Calculated properties

Within LDA, dimercury difluoride (HgF) (space group P63mc, no. 186) is found to have a density of states within about 0.2 eV of the Fermi level of 0.291 states/eV per atom and a mean Fermi velocity of 6.728 10⁵ m/s.
Within rVV10, C16H6F4N2O2 (space group P21/c, no. 14) (2 GPa) is found to have a lowest optical phonon at the zone centre (negative if imaginary) of 51.96 cm⁻¹.
Within HSE06, ZrV3N4 (space group Cmmm, no. 65) (remark: doubtful) is found to have a computed band gap of 0.00 eV.
Within HSE06, BaHfN2O8 (space group P-3, no. 147) is found to have a computed band gap of 5.87 eV.
Within r²SCAN, MnAg2 (space group C2/m, no. 12) (+0.5% isotropic strain within the (010) plane) is found to have a density of states within about 0.2 eV of the Fermi level of 0.411 states/eV per atom and a largest spin moment on one atom of 4.135 μB.
Within SevenNet-0 (machine-learned potential), YLuK2F8 (space group P4/mmm, no. 123) is found to have an energy of formation of -3.68 eV per atom.
NiAl4 (space group I4/m, no. 87) (+2.4% isotropic strain within the (001) plane) was studied in EAM (force field), where its energy relative to the unstrained cell equals 4.276 meV/atom and its mean in-plane stress, positive in tension equals 1.920 GPa.
Within mTASK, MnFeZrGe2 (space group I-4m2, no. 119) is found to have a net moment of 1.14 μB per atom.